Within DD-r²SCAN, Ti substituting for Hf neighboring an O monovacancy in monoclinic HfO<sub>2</sub> [P2<sub>1</sub>/c, monoclinic] (in its lowest form at each charge) (remark: not checked against measurements) is found to have a relaxation volume (charge +1, Fermi level at the valence band top) of -3.5 Å³ and a relaxation volume (charge +1, Fermi level at the conduction band bottom) of -2.3 Å³. Ta substituting for Ge in argutite (GeO<sub>2</sub>) (in its lowest form at each charge) was studied in HSE06 hybrid DFT (remark: not checked against measurements), where its relaxation volume (charge 0) equals 8.2 Å³. Mn substituting for Ga neighboring a N monovacancy in hexagonal GaN (in its lowest form at each charge) was studied in HSE06 hybrid DFT (remark: not checked against measurements), where its relaxation volume (charge -1, Fermi level at the valence band top) equals -1.4 Å³, its relaxation volume (charge -1, Fermi level at the conduction band bottom) equals -7.5 Å³, its slope of the formation energy with tensile biaxial strain in the (001) plane (charge -1, Fermi level at the valence band top) equals 62 meV/%, its slope of the formation energy with tensile strain under uniaxial stress along [100] (charge -1, Fermi level at the valence band top, minimum over orientations) equals -29 meV/% and its slope of the formation energy with tensile strain under uniaxial stress along [100] (charge -1, Fermi level at the valence band top, maximum over orientations) equals 46 meV/%. Vanadium substituting for Si neighboring a H interstitial in 4H-SiC (in its lowest form at each charge) was studied in HSE06 hybrid DFT (remark: not checked against measurements), where its relaxation volume (charge 0) equals 7.9 Å³, its slope of the formation energy with tensile biaxial strain in the (001) plane (charge 0) equals -254 meV/%, its slope of the formation energy with tensile strain under uniaxial stress along [100] (charge 0, minimum over orientations) equals -107 meV/% and its slope of the formation energy with tensile strain under uniaxial stress along [100] (charge 0, maximum over orientations) equals -97 meV/%. An Au interstitial in cubic GaP (in the lowest form on its migration path) was studied in r2SCAN meta-GGA (remark: a rival form or path lies close; not checked against measurements), where its relaxation volume (charge +1, Fermi level at the valence band top) equals 24.3 Å³ and its relaxation volume (charge +1, Fermi level at the conduction band bottom) equals 21.2 Å³. Within HSE06 hybrid DFT, Mg substituting for Hf neighboring Ta substituting for Hf in ordered Hf<sub>0.5</sub>Zr<sub>0.5</sub>O<sub>2</sub> [Pc, monoclinic] (an ordered alloy, in its lowest form at each charge) (remark: not checked against measurements) is found to have a relaxation volume (charge -2, Fermi level at the valence band top) of 0.9 Å³ and a relaxation volume (charge -2, Fermi level at the conduction band bottom) of -2.6 Å³. Within HSE06 hybrid DFT, Ga substituting for Al neighboring La substituting for Al in α-Al<sub>2</sub>O<sub>3</sub> (in its lowest form at each charge) (remark: not checked against measurements) is found to have a relaxation volume (charge 0) of 20.9 Å³, a slope of the formation energy with tensile biaxial strain in the (001) plane (charge 0) of -693 meV/%, a slope of the formation energy with tensile strain under uniaxial stress along [100] (charge 0, minimum over orientations) of -247 meV/% and a slope of the formation energy with tensile strain under uniaxial stress along [100] (charge 0, maximum over orientations) of -241 meV/%. Ca on Zr's site next to Nb on Zr's site in monoclinic ZrO2 [P21/c] (in its lowest form at each charge) was studied in DD-r²SCAN (remark: not checked against measurements), where its relaxation volume (charge -1, Fermi level at the valence band top) equals 4.0 Å³, its relaxation volume (charge -1, Fermi level at the conduction band bottom) equals 3.6 Å³, its slope of the formation energy with tensile biaxial strain in the (001) plane (charge -1, Fermi level at the valence band top) equals -82 meV/% and its slope of the formation energy with tensile strain under uniaxial stress along [100] (charge -1, Fermi level at the valence band top) equals -59 meV/%. S substituting for O neighboring a Si monovacancy in alpha-quartz SiO<sub>2</sub> [P3<sub>2</sub>21, trigonal] (in its lowest form at each charge) was studied in r2SCAN meta-GGA (remark: depends on the cell's size; not checked against measurements), where its relaxation volume (charge -2, Fermi level at the valence band top) equals 2.3 Å³, its relaxation volume (charge -2, Fermi level at the conduction band bottom) equals -27.6 Å³, its slope of the formation energy with tensile biaxial strain in the (001) plane (charge -2, Fermi level at the valence band top) equals -55 meV/%, its slope of the formation energy with tensile strain under uniaxial stress along [100] (charge -2, Fermi level at the valence band top, minimum over orientations) equals -46 meV/% and its slope of the formation energy with tensile strain under uniaxial stress along [100] (charge -2, Fermi level at the valence band top, maximum over orientations) equals -8 meV/%. Within DD-r²SCAN, Sc substituting for Al neighboring Sc substituting for Al in wurtzite AlN (in its lowest form at each charge) (remark: not checked against measurements) is found to have a relaxation volume (charge 0) of 14.0 Å³, a slope of the formation energy with tensile biaxial strain in the (001) plane (charge 0) of -394 meV/%, a slope of the formation energy with tensile strain under uniaxial stress along [100] (charge 0, minimum over orientations) of -143 meV/% and a slope of the formation energy with tensile strain under uniaxial stress along [100] (charge 0, maximum over orientations) of -139 meV/%. Ni substituting for Sn in rutile SnO<sub>2</sub> (in its lowest form at each charge) was studied in r2SCAN meta-GGA (remark: not checked against measurements), where its relaxation volume (charge -2, Fermi level at the valence band top) equals 0.7 Å³ and its relaxation volume (charge -2, Fermi level at the conduction band bottom) equals -16.4 Å³. Be substituting for Ga neighboring Li substituting for Ga in beta-Ga<sub>2</sub>O<sub>3</sub> [C2/m, monoclinic] (in its lowest form at each charge) was studied in HSE06 hybrid DFT (remark: not checked against measurements), where its relaxation volume (charge 0) equals -1.0 Å³. Within r2SCAN meta-GGA, a vacancy of Si in Si2N2O [Cmc21] (in its lowest form at each charge) (remark: not checked against measurements) is found to have a relaxation volume (charge 0) of -10.8 Å³, a slope of the formation energy with tensile biaxial strain in the (001) plane (charge 0) of 336 meV/% and a slope of the formation energy with tensile strain under uniaxial stress along [100] (charge 0) of 6 meV/%.